Relaxed structures from a DFT study of these cases:
- B in place of one Ni atom 1.4 Å below the Al-terminated NiAl(100) surface
- B in place of one Ni atom 4.3 Å below the Al-terminated NiAl(100) surface

They can include metastable forms, forms that only their symmetry keeps from distorting, and reference structures, such as a clean host or a free molecule. Many lattices were held, and may come from another functional. Learned potentials proposed many of the starting structures, and made any amorphous part.

A slab (40 Al, 1 B and 31 Ni atoms), relaxed in rev-vdW-DF2 with the first 24 atoms held:
72
Lattice="8.1419 0 0 0 8.1419 0 0 0 25" pbc="T T F"
Al 2.035 0 5.5
Al 6.106 0 5.5
Al 0 2.035 5.5
Al 4.071 2.035 5.5
Al 2.035 4.071 5.5
Al 6.106 4.071 5.5
Al 0 6.106 5.5
Al 4.071 6.106 5.5
Ni 0 0 6.939
Ni 4.071 0 6.939
Ni 2.035 2.035 6.939
Ni 6.106 2.035 6.939
Ni 0 4.071 6.939
Ni 4.071 4.071 6.939
Ni 2.035 6.106 6.939
Ni 6.106 6.106 6.939
Al 2.035 0 8.379
Al 6.106 0 8.379
Al 0 2.035 8.379
Al 4.071 2.035 8.379
Al 2.035 4.071 8.379
Al 6.106 4.071 8.379
Al 0 6.106 8.379
Al 4.071 6.106 8.379
Ni 0 0 9.821
Ni 2.034 2.037 9.839
Ni 6.108 2.037 9.839
Ni 0 4.071 9.837
Ni 4.071 4.071 9.821
Ni 2.034 6.105 9.839
Ni 6.108 6.105 9.839
Ni 4.071 0 9.855
Al 2.027 0 11.265
Al 6.115 0 11.265
Al 0 2.037 11.261
Al 4.071 2.045 11.265
Al 2.035 4.071 11.261
Al 6.108 4.072 11.261
Al 0 6.106 11.261
Al 4.071 6.098 11.265
Ni 4.071 0.001 12.638
Ni 0 0.001 12.673
Ni 2.014 2.059 12.708
Ni 6.13 2.059 12.708
Ni 0.001 4.072 12.717
Ni 4.071 4.072 12.673
Ni 2.013 6.085 12.708
Ni 6.13 6.085 12.708
Al 2.007 0.001 14.104
Al 6.136 0.002 14.104
Al 4.072 2.066 14.104
Al 4.072 6.079 14.104
Al 0.001 2.046 14.179
Al 2.028 4.072 14.179
Al 6.116 4.072 14.179
Al 0.001 6.099 14.18
Ni 4.072 0.002 15.452
Ni 2.098 1.976 15.569
Ni 6.047 1.976 15.57
Ni 2.098 6.17 15.569
Ni 6.046 6.169 15.569
Ni 0 0.003 15.808
Ni 4.073 4.073 15.809
Al 2.106 0.002 17.009
Al 6.038 0.002 17.01
Al 4.072 1.968 17.01
Al 0.003 2.139 16.961
Al 1.939 4.075 16.962
Al 6.209 4.075 16.961
Al 0.003 6.011 16.962
Al 4.072 6.179 17.009
B 0.003 4.075 17.791

A slab (40 Al, 1 B and 31 Ni atoms), relaxed in rev-vdW-DF2 with the first 24 atoms held:
72
Lattice="8.1419 0 0 0 8.1419 0 0 0 25" pbc="T T F"
Al 2.035 0 5.5
Al 6.106 0 5.5
Al 0 2.035 5.5
Al 4.071 2.035 5.5
Al 2.035 4.071 5.5
Al 6.106 4.071 5.5
Al 0 6.106 5.5
Al 4.071 6.106 5.5
Ni 0 0 6.939
Ni 4.071 0 6.939
Ni 2.035 2.035 6.939
Ni 6.106 2.035 6.939
Ni 0 4.071 6.939
Ni 4.071 4.071 6.939
Ni 2.035 6.106 6.939
Ni 6.106 6.106 6.939
Al 2.035 0 8.379
Al 6.106 0 8.379
Al 0 2.035 8.379
Al 4.071 2.035 8.379
Al 2.035 4.071 8.379
Al 6.106 4.071 8.379
Al 0 6.106 8.379
Al 4.071 6.106 8.379
Ni 4.071 0 9.828
Ni 2.021 2.022 9.845
Ni 6.12 2.022 9.845
Ni 0 4.071 9.828
Ni 4.071 4.071 9.823
Ni 2.022 6.12 9.845
Ni 6.12 6.121 9.845
Ni 0 0 9.877
Al 4.07 2.038 11.237
Al 2.038 4.071 11.237
Al 6.104 4.071 11.237
Al 4.071 6.104 11.237
Al 2.032 0 11.263
Al 6.11 0.001 11.263
Al 0 2.032 11.263
Al 0 6.109 11.262
B 0 8.14 12.52
Ni 4.071 0 12.667
Ni 2.06 2.061 12.663
Ni 6.081 2.061 12.663
Ni 0 4.071 12.667
Ni 4.071 4.071 12.652
Ni 2.06 6.082 12.663
Ni 6.082 6.082 12.662
Al 1.97 0 14.069
Al 6.172 0 14.069
Al -0.001 1.97 14.069
Al 4.07 2.041 14.107
Al 2.042 4.071 14.107
Al 6.101 4.072 14.107
Al 4.072 6.1 14.107
Al 0 6.172 14.069
Ni 4.071 -0.001 15.524
Ni 2.009 2.01 15.534
Ni 6.131 2.01 15.533
Ni 0 4.071 15.525
Ni 2.011 6.133 15.534
Ni 6.133 6.133 15.534
Ni 4.071 4.07 15.593
Ni 0 0.001 15.801
Al 2.103 0 16.949
Al 6.039 0.001 16.949
Al 4.07 2.038 16.938
Al 8.141 2.104 16.949
Al 2.04 4.072 16.937
Al 6.103 4.071 16.937
Al 0.001 6.04 16.949
Al 4.072 6.102 16.937

A slab (40 Al, 1 B and 31 Ni atoms), relaxed in rev-vdW-DF2 with the first 24 atoms held:
72
Lattice="8.1419 0 0 0 8.1419 0 0 0 25" pbc="T T F"
Al 2.035 0 5.5
Al 6.106 0 5.5
Al 0 2.035 5.5
Al 4.071 2.035 5.5
Al 2.035 4.071 5.5
Al 6.106 4.071 5.5
Al 0 6.106 5.5
Al 4.071 6.106 5.5
Ni 0 0 6.939
Ni 4.071 0 6.939
Ni 2.035 2.035 6.939
Ni 6.106 2.035 6.939
Ni 0 4.071 6.939
Ni 4.071 4.071 6.939
Ni 2.035 6.106 6.939
Ni 6.106 6.106 6.939
Al 2.035 0 8.379
Al 6.106 0 8.379
Al 0 2.035 8.379
Al 4.071 2.035 8.379
Al 2.035 4.071 8.379
Al 6.106 4.071 8.379
Al 0 6.106 8.379
Al 4.071 6.106 8.379
Ni 0 0 9.749
Ni 4.071 0 9.836
Ni 0 4.071 9.836
Ni 4.071 4.071 9.822
Ni 2.007 2.007 9.86
Ni 6.136 2.006 9.86
Ni 2.006 6.136 9.86
Ni 6.135 6.135 9.861
Al 4.071 2.035 11.238
Al 2.035 4.071 11.239
Al 6.107 4.07 11.238
Al 4.07 6.107 11.238
Al 1.977 0 11.295
Al 6.166 0 11.295
Al 0 1.977 11.295
Al 0 6.166 11.295
Ni 4.073 0 12.65
Ni 0 4.073 12.65
Ni 2.071 2.071 12.675
Ni 6.072 2.07 12.675
Ni 4.071 4.071 12.656
Ni 2.07 6.072 12.675
Ni 6.069 6.069 12.674
B 0.007 0.006 12.888
Al 2.07 0.003 14.097
Al 4.072 2.041 14.131
Al 0.002 2.07 14.097
Al 2.041 4.073 14.131
Al 6.1 4.071 14.131
Al 4.071 6.1 14.131
Al 8.141 6.079 14.094
Al 6.079 8.14 14.094
Ni 0.003 0.003 15.398
Ni 2.024 2.025 15.584
Ni 6.124 2.019 15.579
Ni 4.071 4.07 15.635
Ni 2.019 6.125 15.579
Ni 6.12 6.119 15.581
Ni 8.141 4.074 15.664
Ni 4.074 8.141 15.664
Al 1.987 0.002 16.962
Al 0.002 1.987 16.962
Al 4.076 2.034 16.964
Al 2.034 4.076 16.964
Al 6.107 4.069 16.965
Al 4.069 6.107 16.965
Al -0.001 6.16 16.962
Al 6.16 8.141 16.962
